First-principles data

| crystal | space group | case | functional | remark | result |
|---|---|---|---|---|---|
| Sr3TeS2 | P-3m1 | n-type carriers | HSE06 with spin–orbit coupling | - | Seebeck coefficient S at T = 600 K and doping concentration 1e+18 cm⁻³ -580 uV/K; Seebeck coefficient S at T = 600 K and doping concentration 1e+19 cm⁻³ -382 uV/K; Seebeck coefficient S at T = 600 K and doping concentration 1e+20 cm⁻³ -194 uV/K; Seebeck coefficient S at T = 600 K and doping concentration 1e+21 cm⁻³ -58 uV/K |
| Zn3BeS4 | I-42m | p-type transport | r²SCAN with spin–orbit coupling | - | Seebeck coefficient S at T = 600 K and doping concentration 1e+18 cm⁻³ 687 uV/K; Seebeck coefficient S at T = 600 K and doping concentration 1e+19 cm⁻³ 489 uV/K; Seebeck coefficient S at T = 600 K and doping concentration 1e+20 cm⁻³ 296 uV/K; Seebeck coefficient S at T = 600 K and doping concentration 1e+21 cm⁻³ 126 uV/K |
| BaCaAg2P2 | P-3m1 | n-type carriers | HSE06 with spin–orbit coupling | - | Seebeck coefficient S at T = 600 K and doping concentration 1e+18 cm⁻³ -487 uV/K; Seebeck coefficient S at T = 600 K and doping concentration 1e+19 cm⁻³ -444 uV/K; Seebeck coefficient S at T = 600 K and doping concentration 1e+20 cm⁻³ -255 uV/K; Seebeck coefficient S at T = 600 K and doping concentration 1e+21 cm⁻³ -97 uV/K |
| CuP10 | P-1 | p-type transport | HSE06 with spin–orbit coupling | - | Seebeck coefficient S at T = 600 K and doping concentration 1e+18 cm⁻³ 662 uV/K; Seebeck coefficient S at T = 600 K and doping concentration 1e+19 cm⁻³ 463 uV/K; Seebeck coefficient S at T = 600 K and doping concentration 1e+20 cm⁻³ 264 uV/K; Seebeck coefficient S at T = 600 K and doping concentration 1e+21 cm⁻³ 59 uV/K |
| C6H16O4SSn | P-1 | holes | r²SCAN with spin–orbit coupling | The holes are so heavy that they may hop rather than move in bands, which the calculation assumes | Seebeck coefficient S at T = 600 K and doping concentration 1e+18 cm⁻³ 737 uV/K; Seebeck coefficient S at T = 600 K and doping concentration 1e+19 cm⁻³ 538 uV/K; Seebeck coefficient S at T = 600 K and doping concentration 1e+20 cm⁻³ 340 uV/K; Seebeck coefficient S at T = 600 K and doping concentration 1e+21 cm⁻³ 145 uV/K |
| Zr2RuPdSb2 | I-42d | p-type transport | HSE06 with spin–orbit coupling | - | Seebeck coefficient S at T = 600 K and doping concentration 1e+18 cm⁻³ 665 uV/K; Seebeck coefficient S at T = 600 K and doping concentration 1e+19 cm⁻³ 468 uV/K; Seebeck coefficient S at T = 600 K and doping concentration 1e+20 cm⁻³ 283 uV/K; Seebeck coefficient S at T = 600 K and doping concentration 1e+21 cm⁻³ 152 uV/K |
| calcium pyroniobate | P21 | n-type carriers | HSE06 with spin–orbit coupling | - | Seebeck coefficient S at T = 600 K and doping concentration 1e+18 cm⁻³ -668 uV/K; Seebeck coefficient S at T = 600 K and doping concentration 1e+19 cm⁻³ -470 uV/K; Seebeck coefficient S at T = 600 K and doping concentration 1e+20 cm⁻³ -277 uV/K; Seebeck coefficient S at T = 600 K and doping concentration 1e+21 cm⁻³ -121 uV/K |
| Ca3Zr2O7 | Cmcm | p-type transport | HSE06 with spin–orbit coupling | - | Seebeck coefficient S at T = 600 K and doping concentration 1e+18 cm⁻³ 757 uV/K; Seebeck coefficient S at T = 600 K and doping concentration 1e+19 cm⁻³ 559 uV/K; Seebeck coefficient S at T = 600 K and doping concentration 1e+20 cm⁻³ 365 uV/K; Seebeck coefficient S at T = 600 K and doping concentration 1e+21 cm⁻³ 192 uV/K |
| YAlWO6 | P-31c | holes | r²SCAN with spin–orbit coupling | - | Seebeck coefficient S at T = 600 K and doping concentration 1e+18 cm⁻³ 817 uV/K; Seebeck coefficient S at T = 600 K and doping concentration 1e+19 cm⁻³ 619 uV/K; Seebeck coefficient S at T = 600 K and doping concentration 1e+20 cm⁻³ 420 uV/K; Seebeck coefficient S at T = 600 K and doping concentration 1e+21 cm⁻³ 224 uV/K |
| antiperovskite Sc3InC | Pm-3m | n-type carriers | HSE06 with spin–orbit coupling | - | Seebeck coefficient S at T = 600 K and doping concentration 1e+18 cm⁻³ -28 uV/K; Seebeck coefficient S at T = 600 K and doping concentration 1e+19 cm⁻³ -30 uV/K; Seebeck coefficient S at T = 600 K and doping concentration 1e+20 cm⁻³ -46 uV/K; Seebeck coefficient S at T = 600 K and doping concentration 1e+21 cm⁻³ -59 uV/K |
| Sr2CaTeO6 | P21/c | p-type transport | r²SCAN with spin–orbit coupling | The holes are so heavy that they may hop rather than move in bands, which the calculation assumes | Seebeck coefficient S at T = 600 K and doping concentration 1e+18 cm⁻³ 870 uV/K; Seebeck coefficient S at T = 600 K and doping concentration 1e+19 cm⁻³ 671 uV/K; Seebeck coefficient S at T = 600 K and doping concentration 1e+20 cm⁻³ 473 uV/K; Seebeck coefficient S at T = 600 K and doping concentration 1e+21 cm⁻³ 276 uV/K |
| wurtzite ZnTe | P63mc | holes | r²SCAN with spin–orbit coupling | - | Seebeck coefficient S at T = 600 K and doping concentration 1e+18 cm⁻³ 535 uV/K; Seebeck coefficient S at T = 600 K and doping concentration 1e+19 cm⁻³ 342 uV/K; Seebeck coefficient S at T = 600 K and doping concentration 1e+20 cm⁻³ 172 uV/K; Seebeck coefficient S at T = 600 K and doping concentration 1e+21 cm⁻³ 53 uV/K |
| RhBO3 | R-3c | n-type carriers | HSE06 with spin–orbit coupling | - | Seebeck coefficient S at T = 600 K and doping concentration 1e+18 cm⁻³ -782 uV/K; Seebeck coefficient S at T = 600 K and doping concentration 1e+19 cm⁻³ -584 uV/K; Seebeck coefficient S at T = 600 K and doping concentration 1e+20 cm⁻³ -388 uV/K; Seebeck coefficient S at T = 600 K and doping concentration 1e+21 cm⁻³ -204 uV/K |
| RbC4N5 | P21/c | n-type carriers | r²SCAN with spin–orbit coupling | The electrons are so heavy that they may hop rather than move in bands, which the calculation assumes | Seebeck coefficient S at T = 600 K and doping concentration 1e+18 cm⁻³ -739 uV/K; Seebeck coefficient S at T = 600 K and doping concentration 1e+19 cm⁻³ -540 uV/K; Seebeck coefficient S at T = 600 K and doping concentration 1e+20 cm⁻³ -341 uV/K; Seebeck coefficient S at T = 600 K and doping concentration 1e+21 cm⁻³ -136 uV/K |
| LaGaTiO5 | C2/c | n-type carriers | r²SCAN with spin–orbit coupling | - | Seebeck coefficient S at T = 600 K and doping concentration 1e+18 cm⁻³ -762 uV/K; Seebeck coefficient S at T = 600 K and doping concentration 1e+19 cm⁻³ -564 uV/K; Seebeck coefficient S at T = 600 K and doping concentration 1e+20 cm⁻³ -371 uV/K; Seebeck coefficient S at T = 600 K and doping concentration 1e+21 cm⁻³ -199 uV/K |
| CuCd2GaSe4 | I-42m | p-type transport | r²SCAN with spin–orbit coupling | The undoped crystal's own electrons and holes change the coefficient by 10 μV/K or more up to 10¹⁸ per cm³ at 600 K and up to 10¹⁹ at 900 K, and the second set's often at heavier doping and lower temperature too. Those values, of which some even have their sign reversed, hang on the gap, and on giving electrons and holes the same relaxation time. r2SCAN usually makes a gap too narrow. HSE06 gives these bands a gap of 1.29 eV | Seebeck coefficient S at T = 600 K and doping concentration 1e+18 cm⁻³ 576 uV/K; Seebeck coefficient S at T = 600 K and doping concentration 1e+19 cm⁻³ 486 uV/K; Seebeck coefficient S at T = 600 K and doping concentration 1e+20 cm⁻³ 296 uV/K; Seebeck coefficient S at T = 600 K and doping concentration 1e+21 cm⁻³ 138 uV/K |
| NaBeB3O6 | Pna21 | n-type carriers | HSE06 with spin–orbit coupling | - | Seebeck coefficient S at T = 600 K and doping concentration 1e+18 cm⁻³ -522 uV/K; Seebeck coefficient S at T = 600 K and doping concentration 1e+19 cm⁻³ -325 uV/K; Seebeck coefficient S at T = 600 K and doping concentration 1e+20 cm⁻³ -143 uV/K |
| K3AlF6 | Fm-3m | holes | r²SCAN with spin–orbit coupling | The holes are so heavy that they may hop rather than move in bands, which the calculation assumes | Seebeck coefficient S at T = 600 K and doping concentration 1e+18 cm⁻³ 894 uV/K; Seebeck coefficient S at T = 600 K and doping concentration 1e+19 cm⁻³ 696 uV/K; Seebeck coefficient S at T = 600 K and doping concentration 1e+20 cm⁻³ 497 uV/K; Seebeck coefficient S at T = 600 K and doping concentration 1e+21 cm⁻³ 298 uV/K |
| Sr4SbPO | I4mm | p-type transport | HSE06 with spin–orbit coupling | - | Seebeck coefficient S at T = 600 K and doping concentration 1e+18 cm⁻³ 564 uV/K; Seebeck coefficient S at T = 600 K and doping concentration 1e+19 cm⁻³ 367 uV/K; Seebeck coefficient S at T = 600 K and doping concentration 1e+20 cm⁻³ 182 uV/K; Seebeck coefficient S at T = 600 K and doping concentration 1e+21 cm⁻³ 67 uV/K |
| barium digermanate | Cmce | n-type carriers | HSE06 with spin–orbit coupling | - | Seebeck coefficient S at T = 600 K and doping concentration 1e+18 cm⁻³ -442 uV/K; Seebeck coefficient S at T = 600 K and doping concentration 1e+19 cm⁻³ -250 uV/K; Seebeck coefficient S at T = 600 K and doping concentration 1e+20 cm⁻³ -91 uV/K |
| K3CaHP2O8 | C2/m | p-type transport | r²SCAN with spin–orbit coupling | - | Seebeck coefficient S at T = 600 K and doping concentration 1e+18 cm⁻³ 783 uV/K; Seebeck coefficient S at T = 600 K and doping concentration 1e+19 cm⁻³ 585 uV/K; Seebeck coefficient S at T = 600 K and doping concentration 1e+20 cm⁻³ 388 uV/K; Seebeck coefficient S at T = 600 K and doping concentration 1e+21 cm⁻³ 202 uV/K |
| Sr6SeS5 | C2/m | n-type carriers | r²SCAN with spin–orbit coupling | - | Seebeck coefficient S at T = 600 K and doping concentration 1e+18 cm⁻³ -586 uV/K; Seebeck coefficient S at T = 600 K and doping concentration 1e+19 cm⁻³ -388 uV/K; Seebeck coefficient S at T = 600 K and doping concentration 1e+20 cm⁻³ -199 uV/K; Seebeck coefficient S at T = 600 K and doping concentration 1e+21 cm⁻³ -57 uV/K |
| skutterudite rhodium triarsenide | - | p-type transport | HSE06 with spin–orbit coupling | - | Seebeck coefficient S at T = 600 K and doping concentration 1e+18 cm⁻³ 58 uV/K; Seebeck coefficient S at T = 600 K and doping concentration 1e+19 cm⁻³ 83 uV/K |
| Rb2Sr(SeO4)2 | R-3m | p-type transport | r²SCAN with spin–orbit coupling | The holes are so heavy that they may hop rather than move in bands, which the calculation assumes | Seebeck coefficient S at T = 600 K and doping concentration 1e+18 cm⁻³ 867 uV/K; Seebeck coefficient S at T = 600 K and doping concentration 1e+19 cm⁻³ 669 uV/K; Seebeck coefficient S at T = 600 K and doping concentration 1e+20 cm⁻³ 471 uV/K; Seebeck coefficient S at T = 600 K and doping concentration 1e+21 cm⁻³ 274 uV/K |
| Ag2MgGeTe4 | I-42m | n-type carriers | HSE06 with spin–orbit coupling | - | Seebeck coefficient S at T = 600 K and doping concentration 1e+18 cm⁻³ -437 uV/K; Seebeck coefficient S at T = 600 K and doping concentration 1e+19 cm⁻³ -266 uV/K; Seebeck coefficient S at T = 600 K and doping concentration 1e+20 cm⁻³ -143 uV/K; Seebeck coefficient S at T = 600 K and doping concentration 1e+21 cm⁻³ -57 uV/K |
| Zn2NI | Pnma | p-type transport | HSE06 with spin–orbit coupling | - | Seebeck coefficient S at T = 600 K and doping concentration 1e+18 cm⁻³ 751 uV/K; Seebeck coefficient S at T = 600 K and doping concentration 1e+19 cm⁻³ 553 uV/K; Seebeck coefficient S at T = 600 K and doping concentration 1e+20 cm⁻³ 358 uV/K; Seebeck coefficient S at T = 600 K and doping concentration 1e+21 cm⁻³ 177 uV/K |
| Ca2Ge3O8 | C2/m | electrons | r²SCAN with spin–orbit coupling | - | Seebeck coefficient S at T = 600 K and doping concentration 1e+18 cm⁻³ -465 uV/K; Seebeck coefficient S at T = 600 K and doping concentration 1e+19 cm⁻³ -271 uV/K; Seebeck coefficient S at T = 600 K and doping concentration 1e+20 cm⁻³ -105 uV/K |
| WMo2Te2Se4 | P3m1 | p-type transport | HSE06 with spin–orbit coupling | - | Seebeck coefficient S at T = 600 K and doping concentration 1e+18 cm⁻³ 614 uV/K; Seebeck coefficient S at T = 600 K and doping concentration 1e+19 cm⁻³ 457 uV/K; Seebeck coefficient S at T = 600 K and doping concentration 1e+20 cm⁻³ 259 uV/K; Seebeck coefficient S at T = 600 K and doping concentration 1e+21 cm⁻³ 77 uV/K |
| Ba2GaSbO | P21/m | n-type carriers | r²SCAN with spin–orbit coupling | The undoped crystal's own electrons and holes change the coefficient by 10 μV/K or more up to 10¹⁸ per cm³ at 600 K and up to 10¹⁹ at 900 K, and the second set's often at heavier doping and lower temperature too. Those values hang on the gap, and on giving electrons and holes the same relaxation time. r2SCAN usually makes a gap too narrow. HSE06 gives these bands a gap of 0.51 eV | Seebeck coefficient S at T = 600 K and doping concentration 1e+18 cm⁻³ -230 uV/K; Seebeck coefficient S at T = 600 K and doping concentration 1e+19 cm⁻³ -249 uV/K; Seebeck coefficient S at T = 600 K and doping concentration 1e+20 cm⁻³ -111 uV/K; Seebeck coefficient S at T = 600 K and doping concentration 1e+21 cm⁻³ -82 uV/K |
| indium monosulfide | P63/mmc | n-type carriers | HSE06 with spin–orbit coupling | - | Seebeck coefficient S at T = 600 K and doping concentration 1e+18 cm⁻³ -371 uV/K; Seebeck coefficient S at T = 600 K and doping concentration 1e+19 cm⁻³ -186 uV/K; Seebeck coefficient S at T = 600 K and doping concentration 1e+20 cm⁻³ -75 uV/K |
| CuHg2GaS4 | I-4 | p-type transport | r²SCAN with spin–orbit coupling | The undoped crystal's own electrons and holes change the coefficient by 10 μV/K or more up to 10¹⁸ per cm³ at 300 K, up to 10²⁰ at 600 K and up to 10²⁰ at 900 K, and the second set's often at heavier doping and lower temperature too. Those values, of which some even have their sign reversed, hang on the gap, and on giving electrons and holes the same relaxation time. r2SCAN usually makes a gap too narrow. HSE06 gives these bands a gap of 0.97 eV | Seebeck coefficient S at T = 600 K and doping concentration 1e+18 cm⁻³ -104 uV/K; Seebeck coefficient S at T = 600 K and doping concentration 1e+19 cm⁻³ 117 uV/K; Seebeck coefficient S at T = 600 K and doping concentration 1e+20 cm⁻³ 304 uV/K; Seebeck coefficient S at T = 600 K and doping concentration 1e+21 cm⁻³ 139 uV/K |
| BaCaCr2O8 | P-3m1 | holes | HSE06 with spin–orbit coupling | - | Seebeck coefficient S at T = 600 K and doping concentration 1e+18 cm⁻³ 736 uV/K; Seebeck coefficient S at T = 600 K and doping concentration 1e+19 cm⁻³ 538 uV/K; Seebeck coefficient S at T = 600 K and doping concentration 1e+20 cm⁻³ 340 uV/K; Seebeck coefficient S at T = 600 K and doping concentration 1e+21 cm⁻³ 148 uV/K |